{"compound": "4H-SiC", "space_group": "P63mc", "system": "C on Si's site next to Sc on Si's site, 4H polytype, charge 0, spin 1/2, on the hexagonal site of Si and the quasi-cubic site of Si, about Cs symmetry, nucleus: Si with 4 C at 1.84 to 1.88 Å, 1.86 Å from the atom with the most spin, mean of 2 alike", "method": "PBEsol on HSE06 geometries", "Voronoi atomic spin population ρ [electrons]": 0.014}
{"compound": "wurtzite AlN", "space_group": "P63mc", "system": "Ge on Al's site next to Hf on Al's site, charge +1, spin 1/2, about C1 symmetry, nucleus: Hf with 4 N at 2.02 to 2.08 Å, part of the defect, 2.89 Å from the atom with the most spin", "method": "DD-PBE0 on HSE06 geometries", "remark": "this charge is never the stable one", "Voronoi atomic spin population ρ [electrons]": 0.190}
{"compound": "corundum (aluminum(III) oxide)", "system": "rhenium atom occupying an aluminum lattice site, charge +2, spin 1, about C1 symmetry, nucleus: Re with 6 O at 1.88 to 2.00 Å, part of the defect and with the most spin", "method": "HSE", "Voronoi atomic spin population ρ [electrons]": 1.463, "local s-channel spin population (PAW-sphere projection) [electrons]": 0.014, "l = 1 component of the spin population in the atom's PAW sphere [electrons]": 0.015, "integrated d spin density inside the atomic PAW sphere [electrons]": 1.530}
{"compound": "zinc-blende gallium monoarsenide", "space_group": "F-43m", "system": "cobalt atom occupying a gallium lattice site, charge -1, spin 3/2, about Td symmetry, nucleus: Ga with 4 As at 2.45 to 2.46 Å, 6.94 Å from the atom with the most spin, mean of 12 alike", "method": "HSE", "Voronoi atomic spin population ρ [electrons]": 0.000}
{"compound": "hexagonal lanthanum sesquioxide", "space_group": "P-3m1", "system": "pair made of a hafnium atom occupying a lanthanum lattice site and a zirconium atom occupying a lanthanum lattice site, charge +1, spin 1/2, about Cs symmetry, nucleus: La with 7 O at 2.38 to 2.89 Å, 3.49 Å from the atom with the most spin, mean of 2 alike", "method": "DD-PBE0 on HSE06 geometries", "remark": "this charge is never the stable one", "Voronoi atomic spin population ρ [electrons]": 0.099}
{"compound": "hexagonal gallium mononitride", "system": "pair made of an arsenic atom occupying a nitrogen lattice site and a beryllium atom occupying a gallium lattice site, charge 0, spin 1/2, about Cs symmetry, nucleus: N with 1 Be at 1.73 Å and 3 Ga at 1.94 to 1.98 Å, 3.02 Å from the atom with the most spin", "method": "r²SCAN on HSE06 geometries", "Voronoi atomic spin population ρ [electrons]": 0.074}
{"compound": "baddeleyite (zirconium(IV) oxide)", "system": "palladium atom occupying a zirconium lattice site, charge +1, spin 1/2, about C1 symmetry, nucleus: Zr with 7 O at 2.03 to 2.39 Å, 2.39 Å from the atom with the most spin", "method": "DD-PBE0 on HSE06 geometries", "remark": "a lower, rearranged state exists", "Voronoi atomic spin population ρ [electrons]": -0.009}
{"compound": "monoclinic hafnium(IV) oxide", "space_group": "P2_1/c", "system": "pair made of a strontium atom occupying a hafnium lattice site and a vacancy on the oxygen sublattice, charge -1, spin 1/2, on the O site with 3 Hf at a mean 2.08 Å, about C1 symmetry, nucleus: Hf with 7 O at 2.03 to 2.25 Å, 3.52 Å from the atom with the most spin", "method": "r²SCAN on HSE06 geometries", "Voronoi atomic spin population ρ [electrons]": 0.006}
{"compound": "hafnium zirconate", "space_group": "Pc", "system": "pair made of an aluminum atom occupying a zirconium lattice site and a fluorine atom occupying an oxygen lattice site, polar orthorhombic phase, Hf and Zr in alternate (001) planes, charge -1, spin 1/2, on the O site with 1 Hf and 2 Zr at a mean 2.11 Å, about C1 symmetry, nucleus: Hf with 7 O at 2.06 to 2.28 Å, 3.57 Å from the atom with the most spin", "method": "r²SCAN on HSE06 geometries", "Voronoi atomic spin population ρ [electrons]": 0.004}
{"compound": "diamond-cubic germanium", "space_group": "Fd-3m", "system": "arsenic–vacancy pair (E center), at the measured lattice, charge -2, spin 1/2, about Cs symmetry, nucleus: Ge with 4 Ge at 2.46 to 2.53 Å, 2.53 Å from the atom with the most spin, mean of 2 alike", "method": "HSE", "remark": "probably depends on the cell's size; sensitive to the k-mesh", "Voronoi atomic spin population ρ [electrons]": 0.068, "local s-channel spin population (PAW-sphere projection) [electrons]": 0.008, "l = 1 component of the spin population in the atom's PAW sphere [electrons]": 0.032, "integrated d spin density inside the atomic PAW sphere [electrons]": 0.002}
{"compound": "diamond (carbon)", "system": "substitutional scandium, charge 0, spin 1/2, about Cs symmetry, nucleus: Sc with 12 C at 1.86 to 2.64 Å, part of the defect, 1.86 Å from the atom with the most spin", "method": "DD-PBE0 on HSE06 geometries", "Voronoi atomic spin population ρ [electrons]": 0.124}
{"compound": "beta-trisilicon tetranitride", "system": "rhenium atom occupying a silicon lattice site, charge +1, spin 1, about Cs symmetry, nucleus: Si with 4 N at 1.71 to 1.76 Å, 2.93 Å from the atom with the most spin", "method": "DD-PBE0 on HSE06 geometries", "Voronoi atomic spin population ρ [electrons]": 0.012}
{"compound": "elemental silicon-I", "system": "pair made of substitutional sulfur and substitutional sulfur, charge +1, spin 1/2, about D3d symmetry, nucleus: Si with 1 S at 2.30 Å and 3 Si at 2.33 to 2.36 Å, with the most spin, mean of 6 alike", "method": "DD-PBE0 on HSE06 geometries", "remark": "probably depends on the cell's size; sensitive to the k-mesh", "Voronoi atomic spin population ρ [electrons]": 0.049}
{"compound": "ZB indium monophosphide", "system": "pair made of a phosphorus antisite on the indium site and a phosphorus antisite on the indium site, charge +1, spin 1/2, about C1 symmetry, nucleus: P with 4 In at 2.56 to 2.59 Å, 4.21 Å from the atom with the most spin", "method": "r²SCAN on HSE06 geometries", "remark": "this charge is never the stable one", "Voronoi atomic spin population ρ [electrons]": 0.031}
{"compound": "hafnium(IV) silicate", "space_group": "I4_1/amd", "system": "pair made of a titanium atom occupying a hafnium lattice site and a vacancy on the hafnium sublattice, charge -1, spin 1/2, about C1 symmetry, nucleus: Si with 4 O at 1.61 to 1.69 Å, 1.69 Å from the atom with the most spin", "method": "HSE", "remark": "this charge is never the stable one", "Voronoi atomic spin population ρ [electrons]": -0.004, "local s-channel spin population (PAW-sphere projection) [electrons]": -0.004, "l = 1 component of the spin population in the atom's PAW sphere [electrons]": -0.009, "integrated d spin density inside the atomic PAW sphere [electrons]": 0.003}